DFT results

1. Ti₃SnO₈ in P4̄3m, on the lattice of Zr3SnO8: HSE calculated Eg^dir 3.483 eV
2. β-KrF2 in P42/mnm, at 2 GPa: r²SCAN calculated Eg^dir 3.386 eV
3. Al₆PAs₄Sb in P3m1: r²SCAN calculated Eg^dir 1.025 eV
4. Zr₃Se₄Te₂ in P3̄m1, on the lattice of Sn3Se4Te2: rev-vdW-DF2 (remark: doubtful: it relaxed to a cell whose proportions differ from the given one's by over 8%) calculated Eg^dir 0.152 eV
5. Al₂BP₃ in P3m1, +1% uniaxial strain along [0001]: HSE calculated Eg^dir 2.147 eV
6. TlGeGaF₆ in P3, on the lattice of TlSnGaF6: TASK calculated Eg^dir 6.388 eV
7. SrCuBiS₃ in Cmcm: HSE calculated Eg^dir 2.432 eV
8. MgCdPbZnSe4 in I-4, -1% uniaxial strain along [110]: vdW-DF2 calculated Eg^dir 1.776 eV
9. SrMgO₂ in R3̄m: vdW-DF2 calculated Eg^dir 3.384 eV
10. bismuth oxyselenide (Bi₂O₂Se) in I4/mmm, +0.5% uniaxial strain along [100]: DD-RSH-CAM calculated Eg^dir 2.030 eV
11. Al₄NPSbAs in I4̄: HSE calculated Eg^dir 1.801 eV, hole conductivity effective mass (directional harmonic mean) 0.748 mₑ
12. ordered Mg₀.₂₅Zn₀.₇₅S₀.₅Se₀.₅ in R3m, +1% uniaxial strain along [0001], other dimensions held: r2SCAN+D3(BJ) calculated Eg^dir 2.058 eV
13. hexagonal lanthana in P3̄m1, +1.5% uniaxial strain along [11-20]: HSE calculated Eg^dir 5.448 eV; vs observed: La2O3 (C-form, Ia-3): optical gap 5.6 eV (film, onset of strong absorption, UV absorption edge)
14. CaZrN₂ in R3̄m, -0.5% biaxial strain in the (0001) plane: LDA (VWN) calculated Eg^dir 0.971 eV
15. La₅AuS₈ in I4̄: SCAN calculated Eg^dir 1.748 eV
16. thallium bismuth sulfide (TlBiS₂) in R3̄m, at 1 GPa: r2SCANh calculated Eg^dir 1.002 eV; vs observed: TlBiS2 (R-3m) at ambient pressure: band gap 0.4 eV
17. SnGeSi₄ in P3m1, at 4 GPa: LAK calculated Eg^dir 0.885 eV
18. AgF2H in P63/mmc: RS-DDH calculated Eg^dir 6.161 eV
19. ordered Ge₀.₃Si₀.₇ in R3m, +1.5% biaxial strain in the (0001) plane: GFN1-xTB (tight binding) calculated Eg^dir 0.999 eV
20. NaLi₃TiS₄ in P4̄3m: GW (G₀W₀@HSE06) calculated Eg^dir 5.433 eV
21. ordered In₀.₂Al₀.₈As₀.₄Sb₀.₆ in Cm, +2% uniaxial strain along [010]: r2SCAN+rVV10 calculated Eg^dir 1.302 eV
22. Cs₂PbBr₄ in C2/m, -1% biaxial strain in the (010) plane: DFT-LDA calculated Eg^dir 2.784 eV
23. Ba₂ZrPdO₆ in Fm3̄m: DD-RSH-CAM calculated Eg^dir 3.612 eV
24. CsCa2TaO5 in Immm, on the lattice of RbCa2TaO5: HSE calculated Eg^dir 4.938 eV
25. YSc₂In₂N₅ in I4/mmm: RS-DDH calculated Eg^dir 1.461 eV
26. YAlN₂ in P3m1, +3% uniaxial strain along [1-100], other dimensions held: DD-RSH-CAM calculated Eg^dir 3.574 eV
27. ordered In₀.₅Al₀.₂₅Ga₀.₂₅P₀.₇₅As₀.₂₅ in Cm, +0.5% biaxial strain in the (010) plane: HSE calculated Eg^dir 1.693 eV
28. YHCl₂ in P6₃/mmc, on the lattice of LaHCl2: HSE06+D3(BJ) calculated Eg^dir 4.938 eV
29. Ca₂ZnSSe₂ in Cmc2₁: HSE12 calculated Eg^dir 3.609 eV
30. ordered Ge₀.₅Si₀.₅C in R3m, -0.5% uniaxial strain along [0001]: GGA-PBEsol calculated Eg^dir 1.976 eV
31. SrSb2SnO6 in R3, +4.5% uniaxial strain along [0001], other dimensions held: GW (G₀W₀@r2SCAN) calculated Eg^dir 4.944 eV
32. Ca₃NSb in Pm3̄m, at 1.5 GPa: DFT-LDA calculated Eg^dir 0.187 eV